Calculations on TiMg2SiO6 (R3) with PBEsol+U yield a calculated smallest direct gap of 3.859 eV.
With GGA-PBEsol, we obtain for Zr2SiN4 (Imma) a calculated smallest direct gap of 0.959 eV.
With HSE06@PBE, we obtain for WTeO6 (R-3) (+3% biaxial strain in the (0001) plane) a calculated smallest direct gap of 3.071 eV.
With GLLB-SC, we obtain for W2Mo2Se5Te3 (P3m1) (+3.6% shear strain between [11-20] and [1-100]) a calculated smallest direct gap of 1.095 eV.
With r²SCAN, we obtain for ordered Cd0.5Hg0.5Se (P3m1) (remark: doubtful: the gap is so narrow that the bands may be crossed or inverted) a calculated smallest direct gap of 0.092 eV.
Calculations on AlBN2 (P-3m1) with HSE yield a calculated smallest direct gap of 3.452 eV.
Calculations on Ti2N2O (Cmc21) with RPBE yield a calculated smallest direct gap of 2.089 eV.
Calculations on CaMgCd2Cl8 (P2/m) with PBE+D3(BJ) yield a calculated smallest direct gap of 3.818 eV.